## cubic scandium sesquioxide (Ia$\bar{3}$), interstitial aluminum atom
DD-RSH-CAM results
remark: a lower state may be missing; a further charge may be stable; this method missed its lab check
upper limit of the stable charge-state range: 3 e
minimum stable charge state: -1 e

## 2H-tungsten(IV) sulfide, arsenic substitutional on sulfur
HSE06 results
remark: not checked against measurements
upper limit of the stable charge-state range: 0.00 e
minimum stable charge state: -1 e

## monoclinic hafnium(IV) oxide (P2$_1$/c), interstitial boron atom
HSE06 results
remark: a lower state may be missing; a further charge may be stable; this method missed its lab check
upper limit of the stable charge-state range: 3 e
minimum stable charge state: -1 e

## monoclinic As2Se3 (P21/c), interstitial P
HSE06 results
remark: a lower state may be missing; a further charge may be stable; this method missed its lab check
upper limit of the stable charge-state range: 3 e

## Ta3N5 (Cmcm), Cr on Ta's site, on the 8f site with 6 N neighbours at a mean 2.09 Å
r2SCAN with HSE06 band edges results
remark: this method missed its lab check
upper limit of the stable charge-state range: 1 e
minimum stable charge state: -2 e

## hexagonal lanthanum sesquioxide, tin substitutional on lanthanum
DD-RSH-CAM results
remark: this method missed its lab check
upper limit of the stable charge-state range: 1 e
minimum stable charge state: -1 e

## ZB indium monophosphide, interstitial lithium atom
DD-RSH-CAM results
remark: a lower state may be missing; this method missed its lab check
upper limit of the stable charge-state range: 1 e
minimum stable charge state: 0.00 e

## rocksalt magnesium monoxide, bismuth substitutional on magnesium
HSE06 results
upper limit of the stable charge-state range: 3 e
minimum stable charge state: -1 e